1. TaCl5 adsorbed on amorphous HfO2 with 6.7 OH per nm², coverage 0.84 per nm², intact: r²SCAN+rVV10 (remark: one small patch, and a learned potential made the glass; a bond of the surface opens) shortest bond from adsorbate Cl to surface Hf 2.66 angstrom, shortest bond from adsorbate Ta to surface O 1.89 angstrom, shortest donor-H-to-acceptor distance in O-H···Cl hydrogen bonds from the surface 2.19 angstrom, largest change in Ta-Cl bond length on adsorption 0.319 angstrom